With PBEsol, we obtain for W3MoC4 in Imm2 (remark: without LO-TO splitting) a highest zone-center phonon frequency of 753 cm⁻¹.
Calculations on the Ta-Nb-Cr-Ru compound TaNbCrRu in No. 99 with MACE-MPA-0 (machine-learned potential) (remark: without LO-TO splitting) yield a highest zone-center phonon frequency of 244 cm⁻¹.
Calculations on SrAgIn2 in R-3m with PET-MAD-S 1.6 (machine-learned potential) (remark: without LO-TO splitting) yield a highest zone-center phonon frequency of 145 cm⁻¹.
Calculations on the Mg-Pd-Al compound Mg2Pd5Al in No. 55 with PET-OMat-S (machine-learned potential) (remark: without LO-TO splitting) yield a highest zone-center phonon frequency of 309 cm⁻¹.
Calculations on KSrBi in P63/mmc with MACE-MPA-0 (machine-learned potential) (remark: without LO-TO splitting) yield a highest zone-center phonon frequency of 134 cm⁻¹.
With MACE-MPA-0 (machine-learned potential), we obtain for GdAgSi (gadolinium silver silicide) in No. 189 (remark: without LO-TO splitting) a highest zone-center phonon frequency of 259 cm⁻¹.
With PBEsol, we obtain for PbRuTeO6 in No. 149 (remark: without LO-TO splitting) a highest zone-center phonon frequency of 634 cm⁻¹.
Calculations on the Pt-Cu compound Pt2Cu13 in No. 2 with EAM (force field) (remark: without LO-TO splitting) yield a highest zone-center phonon frequency of 271 cm⁻¹.
Calculations on the Cr-Pd-Au compound CrPd4Au4 in No. 139 with MACE-MPA-0 (machine-learned potential) (remark: not the ground state; without LO-TO splitting) yield a highest zone-center phonon frequency of 181 cm⁻¹.
Calculations on Y2NiF8 (yttrium nickel fluoride) in No. 12 with PET-OMat-S (machine-learned potential) (remark: without LO-TO splitting) yield a highest zone-center phonon frequency of 563 cm⁻¹.
Calculations on the Mn-Fe-Co compound Mn3Fe2Co in No. 35 with MEAM (force field) (remark: without LO-TO splitting) yield a highest zone-center phonon frequency of 261 cm⁻¹.
Calculations on SrYGa4 in I-4m2 with MACE-MPA-0 (machine-learned potential) (remark: without LO-TO splitting) yield a highest zone-center phonon frequency of 227 cm⁻¹.